compound & space group & theory & bulk modulus [GPa] & measured \\
\hline
Ni4Ga3Ge & R3 & GGA-PBEsol & 166 & - \\
ordered Mg0.5Zn0.5O & Pmc21 & r²SCAN & 137 & - \\
Ca3Ga3Si2 & Cmcm & r²SCAN & 54 & - \\
Tb4Pt3Zn & Pmm2 & r²SCAN & 97 & - \\
Rb2(SH)Br & P21/m & r2SCAN+rVV10 & 15 & - \\
ordered AgIn0.5Al0.5Te2 & I-4 & r2SCAN+rVV10 & 47 & - \\
LiGa(PO4)F & P-1 & r²SCAN & 103 & - \\
Ti3Co4Cu & R-3m & r²SCAN & 167 & - \\
Mg3WO6 & R3 & r²SCAN & 156 & - \\
bridgmanite (MgSiO3) & - & r²SCAN & 257 & bulk modulus = 253 GPa (bridgmanite, X-ray diffraction) \\
MoSb2Se & P21/c & r²SCAN & 48 & - \\
RhPd23Sb12Te12 & R3 & r²SCAN & 109 & - \\